We ran transition-state theory on HSE06-D3(BJ)//r2SCAN+rVV10 with a ωB97M-V cluster correction on the etch step (*Si)GeHCl2 + HF(g) → *SiH + GeHCl2F(g) (HF breaking the last Ge-Si back bond) on Si(111), with one H on each top Si atom (1.15 nm² cell) (remark: r2SCAN+rVV10 missed its lab check on barriers) and found that its log10 of the reaction rate per free site in s⁻¹ from the gas phase at 1 Torr and 25 °C is -30.7, its log10 of the reaction rate per free site in s⁻¹ from the gas phase at 1 Torr and 250 °C is -16.3, its log10 of the reaction rate per free site in s⁻¹ from the gas phase at 1 Torr and 600 °C is -8.6, its log10 of the forward rate constant (s⁻¹) at 25 °C, starting from the adsorbed reactant is -25.1 and its log10 of the forward rate constant (s⁻¹) at 250 °C, starting from the adsorbed reactant is -9.4.
When the etch step (*O)Si(CH3)3 + HCl(g) → *OH + SiCl(CH3)3(g) (HCl breaking the last Si-O back bond) on (101) surface of α-cristobalite SiO2 with a single-silanol density of 4.9 nm⁻² (cell area 1.63 nm²) is calculated with transition-state theory on HSE06-D3(BJ)//r2SCAN+rVV10 with a CCSD(T) cluster correction (remark: r2SCAN+rVV10 missed its lab check on barriers), the log10 of the reaction rate per free site in s⁻¹ from the gas phase at 1 Torr and 25 °C is -18.7, the log10 of the reaction rate per free site in s⁻¹ from the gas phase at 1 Torr and 250 °C is -9.8, the log10 of the reaction rate per free site in s⁻¹ from the gas phase at 1 Torr and 600 °C is -5.0 and the log10 of the forward rate constant (s⁻¹) at 25 °C, starting from the adsorbed reactant is -10.1.